First-principles data

pristine Mo(110), surface Mo atom (bonded to 10 Mo, and to F and B of the adsorbate; 0.1 Å above the adsorbate-free surface's top heavy atom; one of 3 alike) beside intact adsorbed BF3, coverage 0.89 per nm² | r2SCAN+rVV10 | Mo-Mo bond length (min): 2.70 Å | longest Mo–Mo bond length: 3.17 Å | d(Mo–F_ads): 2.34 Å | d(Mo–B_ads): 2.57 Å